Computed values

Q: What does r2SCAN+rVV10 give for a 6-layer stack of MoS2 in AbA BcB CaC BcB CaC AbA stacking (sites lettered from the bottom, anions in capitals)?
A: The vdW gap d_vdW between layers 1 and 2 from the bottom (atomic plane to atomic plane) is 3.103 Å, the vdW gap d_vdW between layers 2 and 3 from the bottom (atomic plane to atomic plane) is 3.094 Å, the vdW gap d_vdW between layers 3 and 4 from the bottom (atomic plane to atomic plane) is 3.093 Å, the vdW gap d_vdW between layers 4 and 5 from the bottom (atomic plane to atomic plane) is 3.095 Å and the vdW gap d_vdW between layers 5 and 6 from the bottom (atomic plane to atomic plane) is 3.104 Å.

Q: What does rev-vdW-DF2 give for AbbA–CaaC–AccA–CaaC-stacked 4L GaSe (stacking written from the bottom layer up, anion sites capitalized) (remark: not checked against measurements; sensitive to the choice of valence shells)?
A: The vdW gap d_vdW between layers 1 and 2 from the bottom (atomic plane to atomic plane) is 3.205 Å, the vdW gap d_vdW between layers 2 and 3 from the bottom (atomic plane to atomic plane) is 3.246 Å and the vdW gap d_vdW between layers 3 and 4 from the bottom (atomic plane to atomic plane) is 3.255 Å.